DFT results

ZrO$_{2}$:Tb (Pca2₁, 12.5% cation-site substitution, 3.12% of O sites vacant for charge balance), stress-free, one quasi-random Zr28Tb4O62 cell, single domain, axis 1 the long one and 3 along the polarization as counted from fluorite
functional: LDA
remark: not checked against measurements; a more distorted form of the stress-free polar phase is lower
C$_{11}$: 325 GPa
C$_{22}$: 374 GPa
C$_{33}$: 385 GPa
C$_{23}$: 144 GPa
C$_{13}$: 135 GPa
C$_{12}$: 156 GPa

cation-codoped polar orthorhombic ZrO$_{2}$ containing Mg (6.25% of cation sites) and Ta (12.5% of cation sites), stress-free, one quasi-random Zr26Ta4Mg2O64 cell, single domain, axis 1 the long one and 3 along the polarization as counted from fluorite
functional: LDA
remark: not checked against measurements
C$_{11}$: 377 GPa
C$_{22}$: 380 GPa
C$_{33}$: 366 GPa
C$_{23}$: 126 GPa
C$_{13}$: 116 GPa
C$_{12}$: 153 GPa

HfO$_{2}$:Ba (Pca2₁, 6.25% cation-site substitution, 3.12% of O sites vacant for charge balance), (111) film at +2% biaxial strain, one quasi-random Hf30Ba2O62 cell, single domain, axis 1 the long one and 3 along the polarization as counted from fluorite
functional: r²SCAN
remark: not checked against measurements; the polar phase is strongly distorted
C$_{11}$: 221 GPa
C$_{22}$: 308 GPa
C$_{33}$: 343 GPa
C$_{23}$: 83 GPa
C$_{13}$: 55 GPa
C$_{12}$: 62 GPa

cation-codoped polar orthorhombic HfO$_{2}$ containing Ca (3.12% of cation sites) and Mo (3.12% of cation sites), stress-free, one quasi-random Hf30CaMoO64 cell, single domain, axis 1 the long one and 3 along the polarization as counted from fluorite
functional: r²SCAN
remark: not checked against measurements
C$_{11}$: 331 GPa
C$_{22}$: 393 GPa
C$_{33}$: 388 GPa
C$_{23}$: 125 GPa
C$_{13}$: 93 GPa
C$_{12}$: 124 GPa

ZrO$_{2}$:Ga (Pca2₁, 12.5% cation-site substitution, 3.12% of O sites vacant for charge balance), (111) film at 0% biaxial strain, one quasi-random Zr28Ga4O62 cell, single domain, axis 1 the long one and 3 along the polarization as counted from fluorite
functional: GGA-PBEsol
remark: not checked against measurements; the polar phase is strongly distorted
C$_{11}$: 283 GPa
C$_{22}$: 344 GPa
C$_{33}$: 353 GPa
C$_{23}$: 124 GPa
C$_{13}$: 92 GPa
C$_{12}$: 127 GPa

cation-codoped polar orthorhombic HfO$_{2}$ containing Ca (6.25% of cation sites) and Ta (12.5% of cation sites), stress-free, one quasi-random Hf26Ta4Ca2O64 cell, single domain, axis 1 the long one and 3 along the polarization as counted from fluorite
functional: r2SCAN+rVV10
remark: not checked against measurements; the atoms moved further after the cell was relaxed, which leaves some stress
C$_{11}$: 378 GPa
C$_{22}$: 395 GPa
C$_{33}$: 377 GPa
C$_{23}$: 129 GPa
C$_{13}$: 110 GPa
C$_{12}$: 147 GPa

HfO$_{2}$:Nd (Pca2₁, 6.25% cation-site substitution, 1.56% of O sites vacant for charge balance), (001) film at 0% biaxial strain, one quasi-random Hf30Nd2O63 cell, single domain, axis 1 the long one and 3 along the polarization as counted from fluorite
functional: LDA
remark: not checked against measurements
C$_{11}$: 396 GPa
C$_{22}$: 388 GPa
C$_{33}$: 378 GPa
C$_{23}$: 133 GPa
C$_{13}$: 130 GPa
C$_{12}$: 161 GPa

wurtzite GaN co-doped with Ca (16.7% of cation sites) and Si (16.7% of cation sites), (0001) film at 0% biaxial strain, one quasi-random Ga32Ca8Si8N48 cell, single domain
functional: GGA-PBEsol
remark: not checked against measurements
C$_{11}$: 267 GPa
C$_{12}$: 118 GPa
C$_{13}$: 96 GPa
C$_{33}$: 273 GPa
C$_{44}$: 72 GPa

cation-codoped polar orthorhombic Hf$_{0.5}$Zr$_{0.5}$O$_{2}$ containing Sc (9.38% of cation sites) and P (9.38% of cation sites), stress-free, one quasi-random Hf13Zr13Sc3P3O64 cell, single domain, axis 1 the long one and 3 along the polarization as counted from fluorite
functional: HSE
remark: not checked against measurements
C$_{11}$: 258 GPa
C$_{22}$: 323 GPa
C$_{33}$: 328 GPa
C$_{23}$: 142 GPa
C$_{13}$: 85 GPa
C$_{12}$: 114 GPa

polar orthorhombic (Pca21) HfO2 with N on 1.56% of the anion sites and H on 1.56% of the anion sites, stress-free, Hf32O62NH cell, single domain, axis 1 the long one and 3 along the polarization as counted from fluorite
functional: LDA
remark: not checked against measurements
C$_{11}$: 432 GPa
C$_{22}$: 416 GPa
C$_{33}$: 408 GPa
C$_{23}$: 142 GPa
C$_{13}$: 137 GPa
C$_{12}$: 172 GPa

Hf$_{0.25}$Zr$_{0.75}$O$_{2}$:Mg (Pca2₁, 3.12% cation-site substitution, 1.56% of O sites vacant for charge balance), stress-free, one quasi-random Zr24Hf7MgO63 cell, single domain, axis 1 the long one and 3 along the polarization as counted from fluorite
functional: LDA
remark: not checked against measurements
C$_{11}$: 387 GPa
C$_{22}$: 387 GPa
C$_{33}$: 381 GPa
C$_{23}$: 133 GPa
C$_{13}$: 127 GPa
C$_{12}$: 159 GPa

wurtzite GaN co-doped with Li (8.33% of cation sites) and Zr (16.7% of cation sites), stress-free, one quasi-random Ga36Zr8Li4N48 cell, single domain
functional: r²SCAN
remark: not checked against measurements
C$_{11}$: 278 GPa
C$_{12}$: 122 GPa
C$_{13}$: 101 GPa
C$_{33}$: 248 GPa
C$_{44}$: 76 GPa

Ca-doped wurtzite ZnS with Ca on 33.3% of cation sites, stress-free, one quasi-random Zn32Ca16S48 cell, single domain
functional: GGA-PBEsol
remark: not checked against measurements
C$_{11}$: 37 GPa
C$_{12}$: 13 GPa
C$_{13}$: 11 GPa
C$_{33}$: 49 GPa
C$_{44}$: 14 GPa

Ti-doped polar orthorhombic Hf$_{0.5}$Zr$_{0.5}$O$_{2}$ (Pca2₁) with Ti on 12.5% of cation sites, (111) film at -2% biaxial strain, one quasi-random Hf14Zr14Ti4O64 cell, single domain, axis 1 the long one and 3 along the polarization as counted from fluorite
functional: GGA-PBEsol
remark: not checked against measurements
C$_{11}$: 402 GPa
C$_{22}$: 393 GPa
C$_{33}$: 371 GPa
C$_{23}$: 131 GPa
C$_{13}$: 123 GPa
C$_{12}$: 165 GPa

Sn-doped polar orthorhombic ZrO$_{2}$ (Pca2₁) with Sn on 6.25% of cation sites, (111) film at -2% biaxial strain, one quasi-random Zr30Sn2O64 cell, single domain, axis 1 the long one and 3 along the polarization as counted from fluorite
functional: LDA
remark: not checked against measurements
C$_{11}$: 434 GPa
C$_{22}$: 399 GPa
C$_{33}$: 360 GPa
C$_{23}$: 135 GPa
C$_{13}$: 141 GPa
C$_{12}$: 190 GPa

Mg-doped polar orthorhombic (Pca2_1) HfO$_{2}$ with Mg on 3.12% of cation sites, compensating vacancies on 1.56% and uncompensated vacancies on 3.12% of the O sites, stress-free, one quasi-random Hf31MgO61 cell, single domain, axis 1 the long one and 3 along the polarization as counted from fluorite
functional: r²SCAN
remark: not checked against measurements
C$_{11}$: 357 GPa
C$_{22}$: 387 GPa
C$_{33}$: 385 GPa
C$_{23}$: 128 GPa
C$_{13}$: 106 GPa
C$_{12}$: 138 GPa

cation-codoped polar orthorhombic Hf$_{0.5}$Zr$_{0.5}$O$_{2}$ containing Y (3.12% of cation sites) and P (3.12% of cation sites), stress-free, one quasi-random Hf15Zr15YPO64 cell, single domain, axis 1 the long one and 3 along the polarization as counted from fluorite
functional: r2SCAN+rVV10
remark: not checked against measurements
C$_{11}$: 349 GPa
C$_{22}$: 369 GPa
C$_{33}$: 363 GPa
C$_{23}$: 133 GPa
C$_{13}$: 114 GPa
C$_{12}$: 138 GPa

wurtzite ZnO with Li on 8.33% of the cation sites and Y on 8.33% of the cation sites, stress-free, one quasi-random Zn40Li4Y4O48 cell, single domain
functional: r2SCAN+rVV10
remark: not checked against measurements
C$_{11}$: 175 GPa
C$_{12}$: 112 GPa
C$_{13}$: 102 GPa
C$_{33}$: 161 GPa
C$_{44}$: 33 GPa

polar o-HfO$_{2}$ co-doped with cation-site Y (3.12%) and anion-site H (1.56%), stress-free, one quasi-random Hf31YO63H cell, single domain, axis 1 the long one and 3 along the polarization as counted from fluorite
functional: GGA-PBEsol
remark: not checked against measurements
C$_{11}$: 385 GPa
C$_{22}$: 393 GPa
C$_{33}$: 384 GPa
C$_{23}$: 130 GPa
C$_{13}$: 118 GPa
C$_{12}$: 151 GPa

wurtzite AlN co-doped with Ga (4.17% of cation sites) and Gd (4.17% of cation sites), stress-free, one quasi-random Al44Ga2Gd2N48 cell, single domain
functional: r2SCAN+rVV10
remark: not checked against measurements
C$_{11}$: 375 GPa
C$_{12}$: 140 GPa
C$_{13}$: 111 GPa
C$_{33}$: 361 GPa
C$_{44}$: 111 GPa

cation-codoped polar orthorhombic ZrO$_{2}$ containing Al (3.12% of cation sites) and V (3.12% of cation sites), stress-free, one quasi-random Zr30AlVO64 cell, single domain, axis 1 the long one and 3 along the polarization as counted from fluorite
functional: r²SCAN
remark: not checked against measurements
C$_{11}$: 285 GPa
C$_{22}$: 367 GPa
C$_{33}$: 374 GPa
C$_{23}$: 125 GPa
C$_{13}$: 86 GPa
C$_{12}$: 111 GPa